DFT results

HSE06 on r2SCAN geometries predicts that an O atom (bonded to 2 In, 1 Ga and 1 Zn at 2.02 to 2.30 Å) in underdense amorphous InGaZnO4 of density 4.75 g/cm³ (no defects, quench #6) (remark: such values missed their lab check; a learned potential made the glass; the sign means little, as η is near 1) has a quadrupole coupling C_Q of ¹⁷O of -2.68 MHz.